Simulation summary

atomic N adsorbed on Si(111), with one OH on each top Si atom, coverage of 0.87 nm⁻² by r²SCAN+rVV10 (remark: a self-trapped state could be lower; the gap nearly closes, so it's sensitive to the cell and method; an idealized termination; a bond of the surface opens) → shortest adsorbate–surface N–Si distance 1.75 angstrom
SiMe3(NMe2) adsorbed on bare β-Si3N4(10-10), coverage 0.76 × 10¹⁴ cm⁻², molecular state by r²SCAN+rVV10 (remark: a bond of the surface opens) → shortest adsorbate–surface N–Si distance 1.87 angstrom, maximum change in Si–N bond length upon adsorption 0.166 angstrom, maximum change in C–N bond length upon adsorption 0.054 angstrom, maximum change in Si–C bond length upon adsorption -0.031 angstrom